Calculated properties

compound & space group & case & theory & remark & result \\
\hline
Ba$_4$Li$_3$AgSb$_4$ & Imm2, no. 44 & - & r2SCAN+rVV10 & - & formation enthalpy -1.09 eV/atom \\
Cd$_4$SSe$_2$Te & I$\bar{4}$, no. 82 & - & DFT (r2SCAN) & - & θ$_D$^el 182.2 K \\
Sn4GePb3 & Pmm2 & - & HSE03 & - & cell volume per atom 36.1 Å³ per atom \\
InGaBAlAs$_4$ & Pm, no. 6 & - & DFT (r2SCAN) & without LO-TO splitting & highest optical phonon frequency at Γ 555 cm⁻¹ \\
SrMgGa$_2$ & Fm$\bar{3}$m, no. 225 & - & TPSS & - & formation enthalpy -0.29 eV/atom \\
Zn$_3$InGaSe$_6$ & R3m, no. 160 & - & DFT (PBEsol) & - & modulus of rigidity (Hill average) 20.05 GPa; Young's modulus (Voigt–Reuss–Hill average) 53.60 GPa; C11 88.04 GPa; C12 46.14 GPa; C13 34.24 GPa; C33 87.91 GPa \\
Cu2AlBSe4 & I-4 & -1.5% uniaxial strain along [001] & PET-MAD-S 1.6 (machine-learned potential) & - & frequency of the lowest Γ-point optical mode (negative values denote imaginary frequencies) 67.68 cm⁻¹ \\
Fe$_2$AlSi & P4/mmm, no. 123 & - & DFT (r2SCAN) & - & formation enthalpy -0.25 eV/atom \\
LaAgPt$_2$In$_2$ & Cccm, no. 66 & - & PET-OMAD-S (machine-learned potential) & - & formation enthalpy -0.52 eV/atom \\
Al$_2$LaInSi & I4mm, no. 107 & - & DFT (PBEsol) & - & formation enthalpy -0.32 eV/atom \\
LuGe$_2$TaO$_8$ & I$\bar{4}$, no. 82 & - & DFT (r2SCAN) & without LO-TO splitting & highest optical phonon frequency at Γ 806 cm⁻¹ \\
Mg$_6$TeS$_5$ & Cm, no. 8 & - & HSE06+D3(BJ) & without LO-TO splitting & highest optical phonon frequency at Γ 416 cm⁻¹ \\